{"compound": "moissanite-6H (SiC)", "system": "started as P63mc (form 1)", "method": "DFT-PBE", "formation energy [eV per atom]": -0.27, "measured": "formation enthalpy = -0.329 eV/atom (6H)"}
{"compound": "SrMn9P5", "space_group": "P63/mmc", "method": "DFT-PBE", "magnetic moment [μB per atom]": 0.57}
{"compound": "Fe2CuPtB4", "space_group": "Pm", "method": "MACE-MPA-0 (machine-learned potential)", "lowest optical phonon at the zone centre (negative if imaginary) [cm⁻¹]": 94.56}
{"compound": "In3GaPAs3", "space_group": "R3m", "system": "-3% uniaxial strain along [11-20]", "method": "PET-OMAD-S+D3(BJ) (machine-learned potential)", "energy relative to the unstrained cell [meV/atom]": 5.640, "uniaxial stress, positive in tension [GPa]": -2.339}